* TiNi4Al3 (R-3m, rhombohedral): r2SCAN bulk modulus 178 GPa
* Pd4ZnAs (Pnma, orthorhombic): r2SCAN bulk modulus 156 GPa
* Zn4Al6S13 (I-43m): r2SCAN bulk modulus 60 GPa
* Si3C5 (P-43m): r²SCAN+rVV10 bulk modulus 254 GPa
* carborundum (SiC) (P6_3, hexagonal): r2SCAN bulk modulus 222 GPa; vs experimental value: SiC (β (3C), F-43m): bulk modulus 225 GPa (298 K, from elastic constants)
* KLa2Y2In2N3 (R-3m): r2SCAN bulk modulus 59 GPa
* IrSbI (P-3m1, trigonal): r²SCAN+rVV10 bulk modulus 46 GPa
* Ni2AuSn4 (R-3m, rhombohedral): r2SCAN bulk modulus 101 GPa
* Sr2Pt(OH)2S2 (C2/m, monoclinic): r2SCAN bulk modulus 44 GPa
* PrWN3 (R3c, rhombohedral): r2SCAN bulk modulus 188 GPa
* SrPb4Bi5Cu5O10Se5 (P4/n): r²SCAN+rVV10 bulk modulus 53 GPa
* CaSn2Sb2 (R-3m, rhombohedral): r²SCAN+rVV10 bulk modulus 43 GPa
* Hf2Cd3In2Sn (Pmmm, orthorhombic): r2SCAN bulk modulus 89 GPa
* Mn3Pt4Al (P4/mmm, tetragonal): r2SCAN bulk modulus 184 GPa
* U2Ni9Al (Immm, orthorhombic): PBEsol bulk modulus 188 GPa
* RaNiC2 (P4/nmm, tetragonal): r²SCAN+rVV10 bulk modulus 61 GPa
* SmNiGa4 (Cmcm): r2SCAN bulk modulus 95 GPa
* Co2FeN3 (Imm2, orthorhombic): r2SCAN bulk modulus 181 GPa
* MgHf4N2S4 (P2/m, monoclinic): r2SCAN bulk modulus 112 GPa
* Ti2Si3S (Cmcm, orthorhombic): r2SCAN bulk modulus 138 GPa
* Th2HfTaON5 (Pc, monoclinic): r2SCAN bulk modulus 214 GPa
* TbScPd (I4_1/amd, tetragonal): r2SCAN bulk modulus 82 GPa
* Rb2HfSI4 (P4/mmm): r²SCAN+rVV10 bulk modulus 18 GPa
* CaAu5 (P6/mmm, hexagonal): r2SCAN bulk modulus 112 GPa
* Lu14ZrTe18 (P-1, triclinic): r²SCAN+rVV10 bulk modulus 56 GPa
* Ba2CdHfO5 (Pmm2, orthorhombic): r2SCAN bulk modulus 115 GPa
* BaCu2GeSe2S2 (P3_121, trigonal): r2SCAN bulk modulus 55 GPa
* Lu2GeO5 (C2/c, monoclinic): r2SCAN bulk modulus 88 GPa
* vanadium dioxide fluoride (VO2F) (Cmcm, orthorhombic): r²SCAN+rVV10 bulk modulus 60 GPa
* LaThB4C2 (R-3m, rhombohedral): r2SCAN bulk modulus 163 GPa
* Ca2TiO4 (Pbca, orthorhombic): r2SCAN bulk modulus 149 GPa
* Li2Mo3Te4 (P-1): r2SCAN bulk modulus 42 GPa